## clean W(110) surface, bis(tert-butylimido)bis(dimethylamido)molybdenum adsorbed on a full inhibitor layer of 3-hexyne (bound by hexyne → C6H9* + ½ H2; 3.4 per nm²), less one molecule per cell,, 1.48 nm² of surface per supercell
transition-state theory on r2SCAN+rVV10 results
remark: not checked against measurements; with estimated vibrations
Arrhenius activation energy of molecular desorption (250 °C): 0.83 eV
log10 of the prefactor of molecular desorption in s⁻¹ (250 °C): 19.7
log10 of the rate constant of molecular desorption in s⁻¹ (150 °C): 9.9
log10 of the rate constant of molecular desorption in s⁻¹ (250 °C): 11.8
log10 of the rate constant of molecular desorption in s⁻¹ (350 °C): 13.0

## methylated amorphous SiO2 (a model of SiOCH), with 2.8 Si-CH3 and 1.4 OH per nm², RuO4 adsorbed on a full inhibitor layer of (dimethylamino)dimethyl(octyl)silane (bound by SiMe2(nOct)(NMe2) + H* → SiC10H23* + C2H7N; 0.7 per nm²), 1.45 nm² cell
transition-state theory on optB88-vdW//r2SCAN+rVV10 results
remark: not checked against measurements; one patch of a glass that a learned potential made; the slab may have a lower form; with estimated vibrations
Arrhenius activation energy of molecular desorption (250 °C): 0.40 eV
log10 of the rate constant of molecular desorption in s⁻¹ (150 °C): 10.6
log10 of the rate constant of molecular desorption in s⁻¹ (250 °C): 11.6
log10 of the rate constant of molecular desorption in s⁻¹ (350 °C): 12.2

## NH2/NH-terminated amorphous Si3N4 (4.3 NH2/nm², 4.3 NH/nm²), (2,4-dimethylpentadienyl)(ethylcyclopentadienyl)ruthenium adsorbed, 1.16 nm² of surface per supercell
transition-state theory on ωB97M-V//r2SCAN+rVV10 results
remark: not checked against measurements; one patch of a glass that a learned potential made; the slab has a lower form
Arrhenius activation energy of molecular desorption (250 °C): 0.98 eV
log10 of the rate constant of molecular desorption in s⁻¹ (150 °C): 6.4
log10 of the rate constant of molecular desorption in s⁻¹ (250 °C): 8.6
log10 of the rate constant of molecular desorption in s⁻¹ (350 °C): 10.1
log10 of the rate constant of molecular desorption in s⁻¹ (450 °C): 11.2